Computed values

Calculations on MgIn2SnAs4 (I-42m) (+1.5% biaxial strain in the (001) plane) with GW (G0W0 from HSE06) yield a theoretical minimum direct band gap of 0.875 eV.
With rVV10, we obtain for trigonal Pt₃S₅Te₃Zr (P3m1) (remark: without LO-TO splitting) a highest optical phonon frequency at Γ of 298 cm⁻¹.
With DFT (r2SCAN), we obtain for monoclinic CdGeSe₄SnZn (Pm) a theoretical density of 5.332 g/cc, a ⟨dNN⟩ of 2.538 Å, a unit-cell edge length a of 5.625 Å, a cell parameter along the b axis of 4.065 Å, a length of lattice vector c of 9.653 Å and a cell angle beta (conventional cell) of 104.8 degrees.
With HSE12s, we obtain for K2TiNbO6 (Fm-3m) an electronic density of states near the Fermi level (within about 0.2 eV) of 0.417 states/eV per atom.
With GFN1-xTB (tight binding), we obtain for 3R-NbS₂ (+1% equibiaxial strain in (0001)) (remark: doubtful: it relaxed to a cell whose proportions differ from the given one's by over 8%) a cell volume per atom of 16 Å³/atom.
Calculations on Ga2AsSb (P3m1) (at 4 GPa) with DFT (r2SCAN) yield a cell volume per atom of 24 Å³/atom.
Calculations on Cu3Au-type Cu₃Pt with revTPSS yield an electronic density of states near the Fermi level (within about 0.2 eV) of 0.485 states/eV per atom and an average vF of 5.574 10⁵ m/s.
Calculations on cubic intermetallic PtAg₃ (Pm-3m) (+2% equibiaxial strain in (111)) with DFT (r2SCAN) yield a cell volume per atom of 17 Å³/atom.
With rev-vdW-DF2, we obtain for trigonal SSeTe₂Zr₂ (P3m1) a cell volume per atom of 27 Å³/atom.
With DFT-PBEsol, we obtain for orthorhombic intermetallic Mo₂RhCo (Pmmm) (uniaxial ε_[001] = +3.6%, ε⊥ = 0) a lowest ω_opt(Γ) (< 0 if imaginary) of 129.9 cm⁻¹.
Calculations on TiZrBi (I4/mmm) with DFT (r2SCAN) yield a theoretical density of 8.623 g/cc, a ⟨dNN⟩ of 2.902 Å, a unit-cell edge length a of 4.202 Å, a length of lattice vector c of 15.18 Å and an average Ti-site bond length (5 nearest neighbors) of 2.953 Å.
With DFT (LDA), we obtain for orthorhombic sodium lithium iodide Na₃Li₂I₅ (Imm2) an effective mass of electrons of 0.29 m_e.
With DFT (r2SCAN), we obtain for trigonal Br₆CsGeSc (P312) (remark: without LO-TO splitting) a highest optical phonon frequency at Γ of 253 cm⁻¹.
With DFT-PBEsol, we obtain for orthorhombic gallium aluminum nitride GaAl₂N₃ (Imm2) (+1.5% strain applied along the [001] axis) a cell volume per atom of 11 Å³/atom.
Calculations on triclinic CaLaNbO₆Zn (P1) with SG4 yield a one-third of the trace of the high-frequency dielectric tensor of 5.143 and a n_avg (long-wavelength limit, mean over directions) of 2.268.
Calculations on cubic niobium selenide Nb₃Se (Pm-3n) with WC yield an electronic density of states near the Fermi level (within about 0.4 eV) of 0.575 states/eV per atom.
Calculations on tetragonal intermetallic La₃Zn₂Ga (P4/mmm) with WC yield an electronic density of states near the Fermi level (within about 0.4 eV) of 0.944 states/eV per atom.
Calculations on Heusler Pd₂SnY with MACE-MPA-0 (machine-learned potential) yield an E_form of -0.9 eV/atom.
With PET-OMAD-S (machine-learned potential), we obtain for Cd2Zn2Se3Te (Pm) (+4.5% shear strain between [001] and [010]) a lowest ω_opt(Γ) (< 0 if imaginary) of 32.91 cm⁻¹.
With DFT (LDA), we obtain for Mg4Zn2S4TeSe (Cm) a theoretical minimum direct band gap of 2.459 eV.
Calculations on rhombohedral intermetallic SrZn₃ (R-3m) with PET-OMat-S (machine-learned potential) yield a shear modulus (VRH average) of 21.51 GPa, a VRH Young's modulus of 54.35 GPa, a C11 of 94.81 GPa, a C12 of 26.30 GPa, a C13 of 11.71 GPa and a C33 of 65.39 GPa.
With DFT (r2SCAN), we obtain for monoclinic CsLi₂Mg₂O₄Rb (Cm) (remark: doubtful) a directionally averaged hole effective mass (harmonic mean) of 2.760 m_e.
Calculations on tetragonal intermetallic SrMgGa₃ (I-4m2) with HSE12 yield a K0 of 50 GPa.
With DFT (r2SCAN), we obtain for trigonal AlAsGa₂P₂ (P-3m1) a cell volume per atom of 17 Å³/atom.